1. In2TiF6 (space group P-3m1): r2SCAN+rVV10, harmonic (remark: relaxed again to a volume 13% smaller than its try's) lowest optical phonon at Γ (negative if imaginary) by r2SCAN -21 cm⁻¹, highest phonon at Γ without the LO shift by r2SCAN 584 cm⁻¹, lowest phonon among the waves that double the cell (negative if imaginary) by r2SCAN -10 cm⁻¹, most imaginary phonon (negative, or 0 if there is none) by r2SCAN -21 cm⁻¹, top of the phonon spectrum by r2SCAN 631 cm⁻¹
2. Zr2As3Se (space group P4mm): r2SCAN, harmonic lowest optical phonon at Γ (negative if imaginary) by r2SCAN 104 cm⁻¹, highest phonon at Γ without the LO shift by r2SCAN 235 cm⁻¹, lowest phonon among the waves that double the cell (negative if imaginary) by r2SCAN 55 cm⁻¹, most imaginary phonon (negative, or 0 if there is none) by r2SCAN 0 cm⁻¹, top of the phonon spectrum by r2SCAN 235 cm⁻¹, mean phonon frequency by r2SCAN 163 cm⁻¹
3. Ti4GaC2 (space group P6_3/mmc): r2SCAN, harmonic lowest optical phonon at Γ (negative if imaginary) by r2SCAN 48 cm⁻¹, highest phonon at Γ without the LO shift by r2SCAN 644 cm⁻¹, lowest phonon among the waves that double the cell (negative if imaginary) by r2SCAN 29 cm⁻¹, most imaginary phonon (negative, or 0 if there is none) by r2SCAN 0 cm⁻¹, top of the phonon spectrum by r2SCAN 674 cm⁻¹, mean phonon frequency by r2SCAN 345 cm⁻¹
4. Sc3SeS2 (space group Immm): r2SCAN, harmonic lowest optical phonon at Γ (negative if imaginary) by r2SCAN 58 cm⁻¹, highest phonon at Γ without the LO shift by r2SCAN 327 cm⁻¹, lowest phonon among the waves that double the cell (negative if imaginary) by r2SCAN -64 cm⁻¹, most imaginary phonon (negative, or 0 if there is none) by r2SCAN -64 cm⁻¹, top of the phonon spectrum by r2SCAN 328 cm⁻¹
5. W2AlB2 (space group P4/mbm): r2SCAN, harmonic lowest optical phonon at Γ (negative if imaginary) by r2SCAN 157 cm⁻¹, highest phonon at Γ without the LO shift by r2SCAN 704 cm⁻¹, lowest phonon among the waves that double the cell (negative if imaginary) by r2SCAN 96 cm⁻¹, most imaginary phonon (negative, or 0 if there is none) by r2SCAN 0 cm⁻¹, top of the phonon spectrum by r2SCAN 704 cm⁻¹, mean phonon frequency by r2SCAN 360 cm⁻¹
6. AgCuHgSiS4 (space group Pc): r2SCAN, harmonic lowest optical phonon at Γ (negative if imaginary) by r2SCAN 29 cm⁻¹, highest phonon at Γ without the LO shift by r2SCAN 511 cm⁻¹, lowest phonon among the waves that double the cell (negative if imaginary) by r2SCAN 26 cm⁻¹, most imaginary phonon (negative, or 0 if there is none) by r2SCAN 0 cm⁻¹, top of the phonon spectrum by r2SCAN 527 cm⁻¹, mean phonon frequency by r2SCAN 208 cm⁻¹
7. Al4GeSb2Te (space group I-42m): r2SCAN+rVV10, harmonic lowest optical phonon at Γ (negative if imaginary) by r2SCAN 72 cm⁻¹, highest phonon at Γ without the LO shift by r2SCAN 363 cm⁻¹, lowest phonon among the waves that double the cell (negative if imaginary) by r2SCAN 51 cm⁻¹, most imaginary phonon (negative, or 0 if there is none) by r2SCAN 0 cm⁻¹, top of the phonon spectrum by r2SCAN 377 cm⁻¹, mean phonon frequency by r2SCAN 201 cm⁻¹
8. OsGa3 (space group P4_2/mnm): r2SCAN, harmonic lowest optical phonon at Γ (negative if imaginary) by r2SCAN 71 cm⁻¹, highest phonon at Γ without the LO shift by r2SCAN 307 cm⁻¹, lowest phonon among the waves that double the cell (negative if imaginary) by r2SCAN 61 cm⁻¹, most imaginary phonon (negative, or 0 if there is none) by r2SCAN 0 cm⁻¹, top of the phonon spectrum by r2SCAN 330 cm⁻¹, mean phonon frequency by r2SCAN 164 cm⁻¹
9. Sc2ZnN (space group Cmcm), element: Zn: r2SCAN, harmonic lowest optical phonon at Γ (negative if imaginary) by r2SCAN 92 cm⁻¹, highest phonon at Γ without the LO shift by r2SCAN 482 cm⁻¹, lowest phonon among the waves that double the cell (negative if imaginary) by r2SCAN 23 cm⁻¹, most imaginary phonon (negative, or 0 if there is none) by r2SCAN 0 cm⁻¹, top of the phonon spectrum by r2SCAN 527 cm⁻¹, mean phonon frequency by r2SCAN 267 cm⁻¹
10. SrAg5 (space group P6/mmm): r2SCAN, harmonic lowest optical phonon at Γ (negative if imaginary) by r2SCAN 49 cm⁻¹, highest phonon at Γ without the LO shift by r2SCAN 183 cm⁻¹, lowest phonon among the waves that double the cell (negative if imaginary) by r2SCAN 23 cm⁻¹, most imaginary phonon (negative, or 0 if there is none) by r2SCAN 0 cm⁻¹, top of the phonon spectrum by r2SCAN 202 cm⁻¹, mean phonon frequency by r2SCAN 99 cm⁻¹
11. RbNbTeO6 (space group Imma): r2SCAN, harmonic lowest optical phonon at Γ (negative if imaginary) by r2SCAN -92 cm⁻¹, highest phonon at Γ without the LO shift by r2SCAN 905 cm⁻¹, lowest phonon among the waves that double the cell (negative if imaginary) by r2SCAN -83 cm⁻¹, most imaginary phonon (negative, or 0 if there is none) by r2SCAN -92 cm⁻¹, top of the phonon spectrum by r2SCAN 917 cm⁻¹
12. ScTiRu2 (space group Fm-3m): r2SCAN, harmonic lowest optical phonon at Γ (negative if imaginary) by r2SCAN 193 cm⁻¹, highest phonon at Γ without the LO shift by r2SCAN 285 cm⁻¹, lowest phonon among the waves that double the cell (negative if imaginary) by r2SCAN 139 cm⁻¹, most imaginary phonon (negative, or 0 if there is none) by r2SCAN 0 cm⁻¹, top of the phonon spectrum by r2SCAN 346 cm⁻¹, mean phonon frequency by r2SCAN 199 cm⁻¹
13. WMo (space group Cmmm): r2SCAN, harmonic lowest optical phonon at Γ (negative if imaginary) by r2SCAN 139 cm⁻¹, highest phonon at Γ without the LO shift by r2SCAN 252 cm⁻¹, lowest phonon among the waves that double the cell (negative if imaginary) by r2SCAN 93 cm⁻¹, most imaginary phonon (negative, or 0 if there is none) by r2SCAN 0 cm⁻¹, top of the phonon spectrum by r2SCAN 270 cm⁻¹, mean phonon frequency by r2SCAN 181 cm⁻¹
14. Ta4N5 (space group I4/m): r2SCAN, harmonic lowest optical phonon at Γ (negative if imaginary) by r2SCAN 107 cm⁻¹, highest phonon at Γ without the LO shift by r2SCAN 692 cm⁻¹, lowest phonon among the waves that double the cell (negative if imaginary) by r2SCAN 79 cm⁻¹, most imaginary phonon (negative, or 0 if there is none) by r2SCAN 0 cm⁻¹, top of the phonon spectrum by r2SCAN 718 cm⁻¹, mean phonon frequency by r2SCAN 371 cm⁻¹
15. Zn4Ga2O7 (space group P6_3/mmc): r2SCAN, harmonic lowest optical phonon at Γ (negative if imaginary) by r2SCAN 25 cm⁻¹, highest phonon at Γ without the LO shift by r2SCAN 670 cm⁻¹, lowest phonon among the waves that double the cell (negative if imaginary) by r2SCAN 14 cm⁻¹, most imaginary phonon (negative, or 0 if there is none) by r2SCAN 0 cm⁻¹, top of the phonon spectrum by r2SCAN 745 cm⁻¹, mean phonon frequency by r2SCAN 342 cm⁻¹
16. Ca2BiScO6 (space group P21/c): r2SCAN, harmonic lowest optical phonon at Γ (negative if imaginary) by r2SCAN 86 cm⁻¹, highest phonon at Γ without the LO shift by r2SCAN 678 cm⁻¹, lowest phonon among the waves that double the cell (negative if imaginary) by r2SCAN 67 cm⁻¹, most imaginary phonon (negative, or 0 if there is none) by r2SCAN 0 cm⁻¹, top of the phonon spectrum by r2SCAN 686 cm⁻¹, mean phonon frequency by r2SCAN 320 cm⁻¹